r2SCAN+rVV10 predicts that (0001)-oriented wurtzite AlN between shorted (111)-oriented nickel electrodes (8 cation planes thick, fcc Ni strained to fit the film, abrupt single-domain model, at the interface that the polarization points toward) (remark: not checked against measurements) has an area-normalised count of contacts from film aluminum to electrode nickel of 36.0 per nm², a shortest Al(film)–Ni(electrode) distance of 2.46 angstrom and a mean separation of film Al and electrode Ni atoms in contact across the interface of 2.71 angstrom.